When a-Ge-Te-As-Se (22 at.% Te, 21 at.% As and 16 at.% Se, balance Ge) is calculated with r2SCAN with HSE06's shift (remark: a learned potential made the glass), the refractive index (1550 nm) is 4.280.

When a-Ge-Se-Si (42 at.% Se and 8 at.% Si, balance Ge) is calculated with r2SCAN+rVV10 (remark: a learned potential made the glass; this method failed its lab check; its conductivities tend to be low), the kAF (T = 100 K) is 0.194 W/(m K), the kAF (T = 150 K) is 0.211 W/(m K), the kAF (T = 200 K) is 0.218 W/(m K), the kAF (T = 250 K) is 0.222 W/(m K), the kAF (T = 400 K) is 0.226 W/(m K) and the kAF (T = 500 K) is 0.227 W/(m K).

When a-AlSiON (31.8 at.% Al, 8.4 at.% Si, 50.2 at.% O and 9.6 at.% N) is calculated with r2SCAN with HSE06's shift (remark: a learned potential made the glass), the calculated optical band gap (Tauc) is 5.262 eV and the refractive index (633 nm) is 1.727.

We ran hybrid DFT (HSE06) on the point defect Bi_Si in a-Si₄N₂O₅ (remark: this method missed its lab check in oxides; a learned potential made the glass; HSE06 spreads holes too much in silica) and found that its spread (1σ) across sites of the vertical defect level above Ev for charge +1 to 0 is 1.13 eV, its spread (1σ) across sites of the vertical defect level above Ev for charge 0 to -1 is 0.69 eV and its spread (1σ) across sites of the vertical defect level above Ev for charge -2 to -1 is 0.76 eV.

We ran DFT (r2SCAN) on amorphous Nb-doped Ta₂O₅ (21 cation % Nb) (remark: a learned potential made the glass) and found that its static dielectric constant ε0 is 19.688.

When Fe-B-Ga metallic glass (12 at.% B and 6 at.% Ga, balance Fe) is calculated with DFT (r2SCAN) (remark: a learned potential made the glass), the constant-volume specific heat (harmonic approximation, 100 K) is 0.233 kJ/(kg K), the constant-volume specific heat (harmonic approximation, 150 K) is 0.326 kJ/(kg K), the constant-volume specific heat (harmonic approximation, 200 K) is 0.379 kJ/(kg K), the constant-volume specific heat (harmonic approximation, 250 K) is 0.410 kJ/(kg K), the constant-volume specific heat (harmonic approximation, 300 K) is 0.430 kJ/(kg K) and the constant-volume specific heat (harmonic approximation, 400 K) is 0.453 kJ/(kg K).

When a-Te-Ge-Se (33 at.% Ge and 32 at.% Se, balance Te) is calculated with r2SCAN+rVV10 (remark: a learned potential made the glass; this method failed its lab check; its conductivities tend to be low), the kAF (T = 100 K) is 0.125 W/(m K), the kAF (T = 150 K) is 0.130 W/(m K), the kAF (T = 200 K) is 0.133 W/(m K), the kAF (T = 250 K) is 0.134 W/(m K), the kAF (T = 400 K) is 0.136 W/(m K) and the kAF (T = 500 K) is 0.136 W/(m K).

We ran r2SCAN+rVV10 on a-ITZO (In:Sn:Zn = 38:36:26) (remark: a learned potential made the glass) and found that its average BEC of In is 3.29 e, its average BEC of O is -2.10 e, its average BEC of Sn is 4.01 e and its average BEC of Zn is 2.18 e.

When a-Se-Ge-S (32 at.% Ge and 25 at.% S, balance Se) is calculated with r2SCAN+rVV10 (remark: a learned potential made the glass; this method failed its lab check; its conductivities tend to be low), the Allen-Feldman thermal conductivity at 300 K is 0.153 W/(m K) and the thermal diffusivity κ/(ρc) at 300 K is 0.121 mm²/s.

We ran r2SCAN+rVV10 on amorphous zirconium tantalum oxide (Zr₀.₇₈Ta₀.₂₂O₂.₁₁) (remark: a learned potential made the glass) and found that its constant-volume specific heat (harmonic approximation, 100 K) is 0.160 kJ/(kg K), its constant-volume specific heat (harmonic approximation, 150 K) is 0.248 kJ/(kg K), its constant-volume specific heat (harmonic approximation, 200 K) is 0.317 kJ/(kg K), its constant-volume specific heat (harmonic approximation, 250 K) is 0.368 kJ/(kg K), its constant-volume specific heat (harmonic approximation, 300 K) is 0.405 kJ/(kg K) and its constant-volume specific heat (harmonic approximation, 400 K) is 0.452 kJ/(kg K).

When amorphous tantalum barium oxide (Ta₀.₆₇Ba₀.₃₃O₂.₀₀₅) is calculated with r2SCAN+rVV10 (remark: a learned potential made the glass; this method failed its lab check; its conductivities tend to be low), the Allen-Feldman thermal conductivity at 300 K is 0.498 W/(m K) and the thermal diffusivity κ/(ρc) at 300 K is 0.251 mm²/s.

We ran r2SCAN+rVV10 on a-As-Te-Se (34 at.% Te and 26 at.% Se, balance As) (remark: a learned potential made the glass) and found that its constant-volume specific heat (harmonic approximation, 500 K) is 0.262 kJ/(kg K) and its constant-volume specific heat (harmonic approximation, 600 K) is 0.263 kJ/(kg K).